Computed values

Q: What does PBEsol on HSE06 geometries give for a vacant zinc site (VZn) in monoclinic IGZO in #10 (Ga and Zn ordered in rows, charge +1, spin 1/2, about C1 symmetry, nucleus: O with 2 Ga at 1.82 to 1.99 Å and 1 Zn at 1.92 Å, 2.93 Å from the atom with the most spin) (remark: the state is in doubt)?
A: The ¹⁷O isotropic hyperfine coupling constant is -4.77 MHz, the ¹⁷O anisotropic hfi parameter (A∥ − a)/2 is -6.34 MHz, the oxygen-17 quadrupole coupling constant (QCC) is 3.27 MHz and the Voronoi spin population of the atom is 0.039 electrons.

Q: What does r2SCAN on HSE06 geometries give for B on Si's site in Si2N2O in Cmc21 (charge +1, spin 1, about C1 symmetry, nucleus: O with 1 B at 1.42 Å and 1 Si at 1.64 Å, 2.49 Å from the atom with the most spin) (remark: in a test radical the isotropic part was over 25% off the all-electron value)?
A: The ¹⁷O isotropic hyperfine coupling constant is -13.2 MHz and the ¹⁷O anisotropic hfi parameter (A∥ − a)/2 is 4.32 MHz.

Q: What does r2SCAN on HSE06 geometries give for an oxygen–zirconium defect pair (O_i–Zr_Si) in α-quartz silica in #154 (charge +2, spin 1, about C1 symmetry, nucleus: O with 2 Si at 1.57 to 1.65 Å, 3.31 Å from the atom with the most spin) (remark: in a test radical the isotropic part was over 25% off the all-electron value)?
A: The ¹⁷O isotropic hyperfine coupling constant is -4.03 MHz and the ¹⁷O anisotropic hfi parameter (A∥ − a)/2 is -1.62 MHz.

Task: estimate the HSE06 result for nitrogen at the oxygen position (NO) in rutile tin dioxide in #136 (charge +3, spin 1, about C1 symmetry, nucleus: O with 3 Sn at 2.05 to 2.09 Å, 2.55 Å from the atom with the most spin) (remark: this charge is never the stable one).
Answer: ¹⁷O isotropic hyperfine coupling constant -8.07 MHz, ¹⁷O anisotropic hfi parameter (A∥ − a)/2 -4.58 MHz, oxygen-17 quadrupole coupling constant (QCC) 6.54 MHz, quadrupole asymmetry parameter 0.37, Voronoi spin population of the atom 0.050 electrons and s-projected spin magnetization within the atom's PAW sphere 0.002 electrons

Q: What does PBEsol on HSE06 geometries give for Ca on In's site in bixbyite In2O3 in Ia-3 (charge +1, spin 1, on the In site with 6 O at a mean 2.18 Å, about Ci symmetry, nucleus: O with 4 In at 2.14 to 2.32 Å, 2.68 Å from the atom with the most spin, mean of 2 alike) (remark: a lower, rearranged state exists)?
A: The ¹⁷O isotropic hyperfine coupling constant is -4.33 MHz, the ¹⁷O anisotropic hfi parameter (A∥ − a)/2 is -12.8 MHz, the oxygen-17 quadrupole coupling constant (QCC) is -1.94 MHz and the Voronoi spin population of the atom is 0.164 electrons.

Q: What does HSE06 give for arsenic at the oxygen position (AsO) in monoclinic hafnia (charge 0, spin 1/2, on the O site with 3 Hf at a mean 2.08 Å, about C1 symmetry, nucleus: O with 4 Hf at 2.13 to 2.33 Å, 2.98 Å from the atom with the most spin) (remark: this charge is never the stable one)?
A: The ¹⁷O isotropic hyperfine coupling constant is -15.9 MHz, the ¹⁷O anisotropic hfi parameter (A∥ − a)/2 is -3.45 MHz, the oxygen-17 quadrupole coupling constant (QCC) is -1.06 MHz, the quadrupole asymmetry parameter is 0.33, the Voronoi spin population of the atom is 0.028 electrons and the s-projected spin magnetization within the atom's PAW sphere is 0.002 electrons.

Task: estimate the DD-PBE0 on HSE06 geometries result for an oxygen–hafnium divacancy (VO–VHf) in hafnon (hafnium silicate) (charge -3, spin 1/2, about Cs symmetry, nucleus: O with 1 Si at 1.63 Å and 2 Hf at 2.12 to 2.26 Å, 1.63 Å from the atom with the most spin, mean of 2 alike).
Answer: ¹⁷O isotropic hyperfine coupling constant -38.7 MHz, ¹⁷O anisotropic hfi parameter (A∥ − a)/2 -9.88 MHz, oxygen-17 quadrupole coupling constant (QCC) -3.00 MHz and Voronoi spin population of the atom 0.058 electrons

Q: What does PBEsol on HSE06 geometries give for the oxygen self-interstitial (O_i) in corundum (aluminum oxide) (charge -1, spin 1/2, about C2 symmetry, nucleus: O with 3 Al at 1.84 to 1.99 Å and 1 O at 1.86 Å, part of the defect and with the most spin, mean of 2 alike) (remark: this charge is never the stable one)?
A: The ¹⁷O isotropic hyperfine coupling constant is -44.8 MHz, the ¹⁷O anisotropic hfi parameter (A∥ − a)/2 is -77.2 MHz, the oxygen-17 quadrupole coupling constant (QCC) is -5.22 MHz and the Voronoi spin population of the atom is 0.443 electrons.